Simulation summary

Nb₅Au₂ [I4/mmm, no. 139] was studied in optB88-vdW, where its density of states within about 0.4 eV of the Fermi energy equals 0.924 states/eV per atom.
Within r2SCAN, a neutral native indium interstitial (Inᵢ) in In₃Se₂S₂ [R3m, no. 160] (28-atom cell, from the pure elements) is found to have an E_form of -0.21 eV.